Simulation summary

| Compound | Space group | Functional | Net moment [μB/atom] |
|---|---|---|---|
| CoIr₇ | I4/mmm, tetragonal | DFT-PBEsol | 0.0 |